First-principles data

With optB88-vdW, we obtain for orthorhombic MgSiN₂(010) surface (#33) (16.2 Å film) an electron affinity of 2.48 eV.
Calculations on a sheet of BiScSTe₂ with HSE03 (remark: doubtful) yield an electron affinity of 4.95 eV.